DFT results

Formula & Symmetry & Case & Functional & Strain energy per atom [meV per atom] & Average in-plane stress (tensile positive) [GPa] \\
\hline
HfO2 & Pca21 & +1.5% biaxial strain in the (001) plane & DFT-PBEsol & 7.035 & 6.848 \\